DFT results

[RPBE on r2SCAN geometries] NiAl (Pm-3m, #221), vanadium incorporated on the nickel sublattice, chemical-potential range limited by precipitation of the pure elements or by vacancies forming spontaneously, without other compounds as competing phases (remark: not checked against measurements): V impurity formation energy in the Ni-rich limit, referenced to bulk V = 1.58 eV, V impurity formation energy in the Al-rich limit, referenced to bulk V = 0.54 eV
[PBEsol on rescaled r2SCAN geometries] TaN (P-62m, #189), phosphorus in an interstitial position (P_i), minimum-energy position, for PH3 decomposing to dissolved P and free H2 (remark: not checked against measurements; the small cell strains the interstitial, raising its energy): dissolution energy neglecting zero-point vibrations = 4.62 eV, zero-point-corrected dissolution energy (zero-point term from r²SCAN) = 4.48 eV
[PBEsol on rescaled r2SCAN geometries] Ti2N (P4_2/mnm, #136), V_N–B complex, B coordinated by 6 Ti, vacancy formation energy included, referenced to α-rhombohedral B and elemental N (remark: not checked against measurements): dissolution energy neglecting zero-point vibrations = 3.41 eV
[optB86b-vdW on r2SCAN geometries] ZrC (Fm-3m, #225), platinum incorporated on the carbon sublattice (PtC), chemical-potential range limited by precipitation of the pure elements or by vacancies forming spontaneously, without other compounds as competing phases (remark: not checked against measurements): Pt impurity formation energy in the Zr-rich limit, referenced to bulk Pt = 2.21 eV, Pt impurity formation energy in the C-rich limit, referenced to bulk Pt = 3.40 eV
[PBEsol on r2SCAN geometries] NbSi2 (P6_222, #180), vanadium incorporated on the silicon sublattice (remark: not checked against measurements): dissolution energy of V with elemental bulk V and Si as reference states = 1.77 eV
[RPBE on r2SCAN geometries] TaSi2 (P6_222, #180), iridium in an interstitial position (Ir_i) (remark: not checked against measurements): E_sol(Ir) vs. bulk Ir = 2.41 eV
[optB86b-vdW on r2SCAN geometries] RhSi (Pnma, #62), sodium incorporated on the rhodium sublattice (NaRh), chemical-potential range limited by precipitation of the pure elements or by vacancies forming spontaneously, without other compounds as competing phases (remark: not checked against measurements): Na impurity formation energy in the Rh-rich limit, referenced to bulk Na = 3.42 eV, Na impurity formation energy in the Si-rich limit, referenced to bulk Na = 1.85 eV
[RPBE on r2SCAN geometries] an extra Y atom in amorphous ZrB2, relaxed from the largest voids, mean over sites (remark: not checked against measurements; a learned potential made the glass; the glass settled further at some sites): solution energy with bulk yttrium as the reference state = 1.45 eV
[RPBE on r2SCAN geometries] TaC (Fm-3m, #225), iron incorporated on the tantalum sublattice (FeTa) (remark: not checked against measurements): dissolution energy of Fe with elemental bulk Fe and Ta as reference states = 2.81 eV
[optB86b-vdW on r2SCAN geometries] Nb2N (P-31m, #162), iridium incorporated on the nitrogen sublattice (IrN), lowest-energy inequivalent site, rich limits bounded by the elemental phases or spontaneous vacancy formation, competing compounds not considered (remark: not checked against measurements): Ir impurity formation energy in the Nb-rich limit, referenced to bulk Ir = 3.66 eV, Ir impurity formation energy in the N-rich limit, referenced to bulk Ir = 6.81 eV